Computed values

HSE06-D3(BJ)//r2SCAN+rVV10 predicts that the reaction SiH2Cl2 → SiH2Cl* + Cl* (dissociative adsorption) on adsorbate-free Ge(100) reconstructed p(2×2) with buckled dimers (1.28 nm² surface cell) (remark: r2SCAN+rVV10 missed its lab check on barriers; a barrierless path may exist) has a transition-state energy relative to the adsorbed state of 0.24 eV, an apparent barrier referenced to separated reactants of -0.35 eV, an activation energy of the reverse reaction of 1.18 eV and a ΔE‡_overall, largest rise from any state to a subsequent one of 0.24 eV.

RPBE//r2SCAN+rVV10 gives the reaction NH3(g) + CH3* → NH2* + CH4(g) (exchange with a surface group; the molecule's H atom bonds to the surface group's C atom, and the rest of the molecule stays on the surface) at a surface In atom on otherwise clean (11-20)-oriented InN surface (H on an adjacent N, 1.40 nm² surface cell) (remark: not checked against measurements) a transition-state energy relative to the adsorbed state of 1.70 eV, an apparent barrier referenced to separated reactants of 0.84 eV and a reverse barrier from the adsorbed products of 0.70 eV.